Simulation summary

## BiSbO3 in Pna2_1, +3% [100] uniaxial strain
WC results
calculated smallest valence-to-conduction band gap at the same k-point: 2.340 eV

## GaAl5P6 in P-4m2
evGW@r2SCAN results
calculated smallest valence-to-conduction band gap at the same k-point: 2.502 eV